Computed values

compound & space group & case & method & result \\
\hline
tetragonal SrLu$_{2}$PtO$_{5}$ & No. 90 & - & r2SCAN+rVV10 & heat of formation -2.97 eV atom⁻¹ \\
monoclinic KScV$_{3}$O$_{5}$ & No. 6 & - & hybrid DFT (HSE06) & net magnetization 0.00 μ_B/atom \\
rhombohedral CuCd$_{2}$ScTe$_{4}$ & No. 160 & - & DFT (r2SCAN) & net magnetization 0.00 μ_B/atom \\
Ba2CrUO6 & Fm-3m & - & DFT (r2SCAN) & calculated density 7.63 g/cm^3; atomisation energy per atom 6.24 eV atom⁻¹ \\
monoclinic (HNO$_{3}$)$_{2}$(Cl$_{2}$) & No. 14 & - & r2SCAN+D4 & heat of formation -0.41 eV atom⁻¹ \\
Na6BiSb & P4/nmm & - & r2SCAN+rVV10 & volume per atom 26.3 A^3/atom \\
hexagonal V$_{3}$B$_{4}$P & No. 187 & - & DFT (PBE) & calculated density 5.17 g/cm^3; energy relative to competing phases -22 meV per atom; atomisation energy per atom 6.37 eV atom⁻¹; density of states at the Fermi energy 0.45 per eV per atom \\
hexagonal CrAu$_{2}$ & No. 191 & - & DFT (PBE) & net magnetization 0.00 μ_B/atom \\
orthorhombic K$_{2}$CdPb & No. 63 & - & hybrid DFT (HSE06) & calculated E$_{g}$ 0.19 eV \\
AgCu2TaSe4 & P-42m & - & r2SCAN+rVV10 & negative of the reaction energy for O$_{2}$ uptake 6.44 eV per molecule; first-step O$_{2}$ uptake by mass 1.8 % \\
KVMoF6 & Cm & element: V & r2SCAN+U+V & mean Hubbard parameter U from r2SCAN linear-response calculations 6.54 eV; r2SCAN linear-response inter-site V averaged over the ligands 1.95 eV \\
orthorhombic Fe$_{2}$NBr & No. 33 & - & r2SCAN+rVV10 & heat of formation -0.17 eV atom⁻¹ \\
tetragonal ordered K$_{0.5}$Li$_{0.5}$BeH$_{3}$ & No. 139 & - & hybrid DFT (HSE06) & calculated direct gap E$_{g}$^dir 4.15 eV \\
La2MnScO6 & P21/c & - & DFT (PBE) & heat of formation -3.02 eV atom⁻¹ \\
orthorhombic Lu$_{3}$O$_{3}$BrCl$_{2}$ & No. 59 & - & DFT (PBE) & calculated density 6.34 g/cm^3; energy relative to competing phases 55 meV per atom; atomisation energy per atom 5.82 eV atom⁻¹ \\
monoclinic argentic fluoride & No. 5 & - & DFT (r2SCAN) & net magnetization 0.00 μ_B/atom \\
MnFe2VO6 & R3 & - & DFT (r2SCAN) & calculated E$_{g}$ 0.00 eV \\
rhombohedral LaSeI & No. 166 & - & DFT (PBE) & calculated density 4.63 g/cm^3; energy relative to competing phases -6 meV per atom; atomisation energy per atom 4.55 eV atom⁻¹ \\
orthorhombic CoTeSe & No. 31 & double counting: fixed, kelvin: 600 & PBEsol+DMFT at 600 K with a fixed double counting, paramagnetic & DMFT bandgap E$_{g}$ in the PM phase 0.0 eV; DMFT quasiparticle mass enhancement m*/m$_{b}$ 2.1; DMFT-calculated electronic heat capacity coefficient per f.u. 15.0 mJ/(mol K²); largest screened local moment along one axis from paramagnetic DMFT 0.6 μ_B; maximum DMFT instantaneous local moment √⟨m_z²⟩ 1.48 μ_B \\
Na2CdO2 & Pna21 & - & a learned potential, at 300 K with vibrations, on a structure that the potential relaxed and DFT didn't & mean atomic volume at T = 300 K from a machine-learned force field with lattice vibrations 14.47 A^3/atom \\
orthorhombic CaIrCd$_{2}$ & No. 63 & - & DFT (r2SCAN) & net magnetization 0.00 μ_B/atom \\
tetragonal BaAu(CN)$_{3}$ & No. 129 & - & DFT (r2SCAN) & heat of formation -0.21 eV atom⁻¹ \\
SrRh2As2 & I4/mmm & - & r2SCAN+rVV10 & calculated density 7.52 g/cm^3; energy relative to competing phases -25 meV per atom; atomisation energy per atom 4.83 eV atom⁻¹; density of states at the Fermi energy 0.60 per eV per atom \\
orthorhombic Rb$_{2}$Li$_{7}$GaO$_{6}$ & No. 35 & - & a learned potential, on a structure that the potential relaxed and DFT didn't & MLIP-relaxed volume (no DFT relaxation) 11.56 A^3/atom; formation energy from a machine-learning potential on its own relaxed structure without DFT relaxation -1.984 eV atom⁻¹; ML-potential decomposition energy (negative if stable, structure relaxed by the potential and not by DFT) 75 meV per atom \\